cubic RbBaRhF<sub>6</sub> [F-43m] by WC → computed electronic band gap 2.1 eV
half-Heusler MgCuSb, +3% biaxial strain in the (001) plane, other dimensions held by DFT (r2SCAN) → lowest zone-center optical phonon frequency (negative if imaginary) 142.1 cm-1
triclinic C<sub>8</sub>H<sub>9</sub>NSe [P-1] by r2SCAN+D3(BJ) (remark: doubtful) → hole effective mass m<sub>h</sub>* harmonically averaged over directions 3.199 m₀
Ti2Co3Ni2Al3 [P4mm], +1.5% uniaxial strain along [100] by CHGNet 0.3.0 (machine-learned potential) → V/N 12 Å^3/atom
cubic VReFe<sub>4</sub> [F-43m] by DFT (r2SCAN) → density of states within about 0.2 eV of the Fermi energy 0.944 states/eV per atom, near-E<sub>F</sub> spin polarization -1.11 %, maximum local spin moment 2.656 μB
tetragonal Ta<sub>2</sub>Co<sub>2</sub>AlP [I-42d] by DFT (PBEsol) (remark: doubtful) → conduction-band effective mass 1.03 m₀
orthorhombic Rb<sub>2</sub>GeSb<sub>2</sub> [Ibam] by hybrid DFT (HSE06) → ΔE<sub>f</sub> -0.4 eV per atom
triclinic C<sub>6</sub>H<sub>12</sub>N<sub>4</sub>O<sub>8</sub>Sn [P-1] by r2SCAN+D3(BJ) → computed electronic band gap 3.4 eV
tetragonal CuIn<sub>3</sub>As<sub>2</sub>S<sub>2</sub> [P-4m2] by BEEF-vdW (remark: without LO-TO splitting) → highest-frequency Γ mode without LO–TO splitting 273 cm-1
orthorhombic ordered In<sub>0.5</sub>Ga<sub>0.25</sub>Al<sub>0.25</sub>N [Amm2], +1% uniaxial strain along [100] by B3PW91 → computed direct gap E<sub>g</sub>,dir 2.166 eV, median of the optical transition energies 8.073 eV
orthorhombic Sn<sub>5</sub>C<sub>4</sub>O [Immm] by DFT (r2SCAN) → a 3.422 Å, unit cell dimension b 4.707 Å, c 17.22 Å, crystal density 7.875 g cm⁻³, mean nearest-neighbour (NN) spacing 2.339 Å, d<sub>min</sub>(C–first shell) 2.327 Å
trigonal ordered In<sub>0.25</sub>Ga<sub>0.75</sub>Sb<sub>0.5</sub>As<sub>0.5</sub> [P3m1], +1.2% uniaxial strain along [1-100] by DFT (PBEsol) → E(ε) − E(0) 0.901 meV/atom, uniaxial stress σ (positive in tension) 0.955 GPa
C6I6 [P21/c], -0.75% biaxial strain in the (001) plane by HSE06+D3 → maximum distance from I to its first-shell neighbors 2.092 Å
orthorhombic BaLuCuS<sub>2</sub>Se [Cmcm], on the lattice of BaLaCuS2Se by SCAN0 → computed direct gap E<sub>g</sub>,dir 3.097 eV
CaSc2SiO6 [Cc] by DFT (r2SCAN) (remark: doubtful) → hole effective mass m<sub>h</sub>* harmonically averaged over directions 2.947 m₀
monoclinic Ti<sub>6</sub>C<sub>5</sub>Se [C2/m] by DFT (PBEsol) → density of states within about 0.4 eV of the Fermi energy 0.314 states/eV per atom
AuAlSnSe4 [I-4] by mBJ → conduction-band effective mass 0.25 m₀
tetragonal uranium diarsenide [P4/nmm] by PBEsol+SOC → computed electronic band gap 0.0 eV [measured: band gap = 0 eV (a metal, no gap)]
tetragonal Ta<sub>4</sub>Pt<sub>5</sub>Pd [P4/mmm] by MS-PBEl → computed electronic band gap 0.0 eV
rhombohedral La<sub>2</sub>PbI<sub>2</sub> [R-3m], +1% biaxial strain in the (001) plane, other dimensions held by PBEsol+D3(BJ) → conduction-band effective mass 0.36 m₀
wurtzite magnesium sulfide, started as wurtzite by DFT (LDA) (remark: doubtful: it includes the strain energy of another functional's geometry) → ΔE<sub>f</sub> -1.5 eV per atom [measured: MgS (Fm-3m): formation enthalpy = -346 kJ/mol (298.15 K)]
triclinic C<sub>8</sub>H<sub>7</sub>BrO<sub>2</sub> [P-1], +2% biaxial strain in the (001) plane by rVV10 (remark: doubtful) → hole effective mass m<sub>h</sub>* harmonically averaged over directions 3.328 m₀
tetragonal Mg<sub>3</sub>RuAu<sub>2</sub> [P4/mmm] by PET-OMat-S (machine-learned potential) → B<sub>0</sub> 91 GPa
Ba2In5Al3 [P-4m2], +1.5% biaxial strain in the (001) plane by DFT (r2SCAN) (remark: doubtful) → density of states within about 0.2 eV of the Fermi energy 0.325 states/eV per atom
orthorhombic Gd<sub>3</sub>RuO<sub>7</sub> [Cmcm], -1.5% biaxial strain in the (010) plane by DFT (PBEsol) → maximum distance from O to its first-shell neighbors 2.292 Å, strain perpendicular to the (010) plane 1.442 %
NdAuAl [P-62m], on the lattice of NdCuAl by LDA+U+SOC → magnetic moment per atom 1.2 μ_B/atom
cubic Rb<sub>2</sub>PdH<sub>6</sub> [Fm-3m] by QSGW → computed direct gap E<sub>g</sub>,dir 6.556 eV
orthorhombic TaVAl<sub>6</sub> [Cmmm] by BEEF-vdW (remark: doubtful: it includes the strain energy of another functional's geometry) → relative energy vs. P4/mmm ordering 1.024 meV/atom
tetragonal Pb<sub>4</sub>HgSeTe<sub>4</sub> [I4mm] by DFT (LDA) → V/N 30 Å^3/atom
monoclinic K<sub>2</sub>PbCd<sub>2</sub>Te<sub>4</sub> [C2/m], -2% uniaxial strain along [100] by hybrid DFT (HSE06) → computed electronic band gap 1.8 eV
hexagonal dihafnium selenide [P6<sub>3</sub>/mmc] by PET-MAD-S 1.6 (machine-learned potential) → G<sub>H</sub> 63.09 GPa, aggregate Young's modulus Y (VRH) 157.1 GPa, C<sub>11</sub> 146.6 GPa, C<sub>12</sub> 66.19 GPa, C<sub>13</sub> 65.97 GPa, C<sub>33</sub> 265.0 GPa
Nb2SiC [P63/mmc], -1% biaxial strain in the (0001) plane by DFT (PBEsol) → density of states within about 0.2 eV of the Fermi energy 0.371 states/eV per atom, E(ε) − E(0) 2.483 meV/atom, average in-plane stress (tensile positive) -2.895 GPa